Computed values

We ran LAK on CoNi2Si3P6 in C2 (remark: doubtful: it includes the strain energy of another functional's geometry) and found that its formation energy is -0.2 eV per atom.

When silver lanthanum double molybdate in No. 82 (P = 5 GPa) is calculated with MACE-MPA-0 (machine-learned potential), the volume is 14 Å³ per atom.